| formula | symmetry | system | method | remark | result |
|---|---|---|---|---|---|
| V6O7F5 | Amm2 | neutral vacant O site (site 1 of 3), 36-atom host supercell | DFT-PBEsol | - | DOS within ~0.4 eV of EF 0.573 states/eV per atom; spin polarization P close to the Fermi level 78.33 %; total spin magnetic moment of the cell 20.02 μ_B; maximum atom-resolved spin moment 1.560 μ_B |
| MoVS4 | P-3m1 | - | PBE+D3(BJ) | - | DOS within ~0.4 eV of EF 0.275 states/eV per atom; spin polarization P close to the Fermi level -18.01 %; maximum atom-resolved spin moment 0.716 μ_B |
| Hf4TiC5 | R-3m | - | DFT (LDA) | - | DOS within ~0.4 eV of EF 0.160 states/eV per atom |
| perovskite MgCNi3 | - | neutral vacant Mg site, 35-atom host supercell | DFT (r2SCAN) | doubtful | DOS within ~0.4 eV of EF 0.634 states/eV per atom; spin polarization P close to the Fermi level -14.66 % |